Simulation summary

compound; system; functional; remark; result
CH₂CHCHC on Mo(110); -; RPBE//rev-vdW-DF2; the same calculation in rev-vdW-DF2 missed its lab check; ΔE_f [CH₄(g)/H₂(g) reference] 4.02 eV
an interstitial O2 molecule in amorphous InGaZnO4 (cooled at 3 K/ps); at a site beside a void where it rests at charge 0 as a triplet O2 molecule, with O bonded to Zn at 2.43 Å, and O bonded to no metal, Fermi level at the conduction band minimum, against O2 gas; HISS; "a learned potential made the glass; not checked against measurements, and a related check on crystals missed; without dispersion; one site in one model; includes a lasting rearrangement of the glass"; formation energy at charge 0 0.93 eV